With DFT (PBEsol), we obtain for a sheet of NbS4Sn a WF of 5.7 eV.

With DFT (PBE), we obtain for a sheet of ordered SnSe1.5Te0.5 (remark: doubtful) a WF of 5.3 eV.

With r2SCAN meta-GGA, we obtain for a sheet of ordered NbSe0.5Te1.5 (+1.6% uniaxial strain along a shortest lattice vector, other dimensions held) a WF of 5.3 eV.

With DFT (PBEsol), we obtain for a sheet of SnTiSe4 a WF of 5.8 eV.